Calculated properties

Calculations on SiSn (P-6m2) with DFT-r2SCAN yield a lattice constant a of 4.232 Å, a lattice constant c of 6.993 Å, a density of 4.494 g/cm³, a mean distance to the nearest neighbour of 2.485 Å, a shortest distance from Si to its first shell of neighbours of 2.369 Å and a longest distance from Si to its first shell of neighbours of 2.602 Å. Calculations on rhombohedral Ba3La4O9 (R3) with DFT-r2SCAN yield a lattice constant a of 6.364 Å, a lattice constant c of 27.07 Å, a density of 5.831 g/cm³ and a mean distance to the nearest neighbour of 2.406 Å. Calculations on hexagonal F (P63/m) with HSE06+D3 (remark: doubtful: two programs disagree under rVV10) yield a lattice constant a of 8.802 Å, a lattice constant c of 3.138 Å, a mean distance to the nearest neighbour of 1.389 Å, a shortest distance from F to its first shell of neighbours of 1.389 Å and a longest distance from F to its first shell of neighbours of 1.389 Å. With r2SCAN+D3(BJ), we obtain for monoclinic ordered Al2Se1.5S1.5 (Cm) (ε_[001] = +0.5%, uniaxial) a lattice constant a of 19.32 Å, a lattice constant b of 3.649 Å, a lattice constant c of 6.337 Å, a density of 3.455 g/cm³, a mean distance to the nearest neighbour of 2.321 Å and a shortest distance from S to its first shell of neighbours of 2.201 Å. With r2SCAN+D3(BJ), we obtain for rhombohedral Hf2TiSe6 (R-3) a lattice constant a of 6.387 Å, a lattice constant c of 18.44 Å, a density of 6.721 g/cm³, a mean distance to the nearest neighbour of 2.595 Å, a shortest distance from Ti to its first shell of neighbours of 2.578 Å and a longest distance from Ti to its first shell of neighbours of 2.578 Å. Calculations on Mg2HgZn2Se5 (I-4m2) (at 1.5 GPa) with DFT-r2SCAN yield a lattice constant a of 4.108 Å, a lattice constant c of 29.36 Å, a density of 5.194 g/cm³, a mean distance to the nearest neighbour of 2.498 Å, a shortest distance from Hg to its first shell of neighbours of 2.639 Å and a longest distance from Hg to its first shell of neighbours of 2.639 Å. With r2SCAN+D3(BJ), we obtain for rhombohedral Li2OsCl6 (R-3) a lattice constant a of 6.162 Å, a lattice constant c of 17.10 Å, a density of 3.692 g/cm³ and a mean distance to the nearest neighbour of 2.380 Å. With DFT-r2SCAN, we obtain for hexagonal AlTiSiN (P63mc) a lattice constant a of 2.830 Å, a lattice constant c of 13.85 Å, a density of 4.045 g/cm³ and a mean distance to the nearest neighbour of 2.198 Å. With DFT-HSE06, we obtain for In4AlGaN6 (Pm) (+2% uniaxial strain along [100]) a lattice constant a of 6.010 Å, a lattice constant b of 3.355 Å, a lattice constant c of 8.285 Å, a density of 6.362 g/cm³, a mean distance to the nearest neighbour of 2.018 Å and a shortest distance from N to its first shell of neighbours of 1.904 Å. With DFT-r2SCAN, we obtain for tetragonal NbAu4 (I4/m) a lattice constant a of 6.409 Å, a lattice constant c of 4.237 Å, a density of 16.81 g/cm³, a mean distance to the nearest neighbour of 2.844 Å, a shortest distance from Au to its first shell of neighbours of 2.843 Å and a longest distance from Au to its first shell of neighbours of 2.970 Å. Calculations on Sc2In3AlN6 (C2/m) with DFT-r2SCAN yield a lattice constant a of 10.54 Å, a lattice constant b of 3.205 Å, a lattice constant c of 9.021 Å, a density of 6.553 g/cm³, a mean distance to the nearest neighbour of 2.194 Å and a β of the conventional cell of 114.9 °. With DFT-r2SCAN, we obtain for HfTaPd10 (C2/m) a lattice constant a of 7.965 Å, a lattice constant b of 7.962 Å, a lattice constant c of 6.144 Å, a density of 12.83 g/cm³, a mean distance to the nearest neighbour of 2.731 Å and a β of the conventional cell of 108.9 °.